Computed values

formula	system	functional	remark	result
CH₂CH adsorbed on the (111) facet of NiSi₂ with Si as the terminating layer	-	rev-vdW-DF2	this method missed its lab check	energy of formation from CH₄(g) and H₂(g) 1.94 eV
one Cl atom replacing one O atom in amorphous In-Ga oxide (In:Ga atomic ratio 1:2)	E_F = E_C, with ½Cl₂ and ½O₂ as reference states	DD-PBE0	a learned potential made the glass; not checked against measurements; some of its traps are shallow in r2SCAN, and may ionise in a larger cell	standard deviation of the site-dependent formation energy for the charge state q = -1 0.65 eV
amorphous InGaZnO₄	Ga atom (bonded to 5 O; 3.83 Å from the defect) at interstitial H (charge +1; as a hydroxyl; nearest metals In at 2.3 Å, Ga at 2.4 Å, In at 2.5 Å, Ga at 2.6 Å and Ga at 2.9 Å)	DFT (r2SCAN)	not checked against measurements; a learned potential made the glass; without the cell's charged background, about 0.2 eV higher per unit of positive charge; with the core hole its sign may differ	Ga 1s binding energy shift in the initial-state approximation, relative to the Ga mean in the pristine film -0.08 eV; initial-state Ga 1s core-level shift (CLS) from the same atom's binding energy in the pristine structure 0.01 eV
amorphous In-Ga oxide (In:Ga = 1:1)	In atom (neighbours O at 2.04, 2.12, 2.16, 2.21 and 2.23 Å; nearest metal Ga at 2.97 Å; 4.86 Å from the defect) at an O vacancy (charge +1; the missing O was bonded to 2 In and 1 Ga; nearest metals Ga at 1.7 Å, In at 1.9 Å, In at 2.7 Å, Ga at 3.1 Å and Ga at 3.2 Å)	HSE06 on r2SCAN geometries	a learned potential made the glass; this form is never the stable one in HSE06	atomic s spin population ρ_s in the PAW sphere 0.002 electrons; on-site p spin magnetisation within the PAW radius 0.002 electrons; d-orbital spin population in the atom's PAW sphere 0.001 electrons